We ran BEEF-vdW on rev-vdW-DF2 geometries on an ordered monolayer of the phosphonic acid C18H39O3P (R-PO(OH)2 → RPO3H* + H*, R = octadecyl, H* on a surface anion) on bare anatase TiO2(101) (5.17 molecules per nm², 2 per cell) (remark: not checked against measurements; protons moved, so the layer isn't quite the equation's product) and found that its reaction energy per molecule (from the uncoated surface and the gas, negative if favourable) is -2.36 eV.

We ran optB88-vdW on rev-vdW-DF2 geometries on an ordered monolayer of the carboxylic acid C11H5F17O2 (R-COOH → RCOO* + H*, R = 1H,1H,2H,2H-perfluorodecyl, H* on a surface anion) on bare (0001)-oriented α-Al2O3 substrate (2.56 × 10¹⁴ molecules/cm², 1 per cell) (remark: not checked against measurements) and found that its reaction energy per molecule (from the uncoated surface and the gas, negative if favourable) is -3.58 eV.